MgPb4Se5 [C2/m], (010) surface, 8.4 Å film; r2SCAN; computed band gap: 1.6 eV